HSE gives RaCd2As2 in P-3m1 a calculated band gap of 0.5 eV.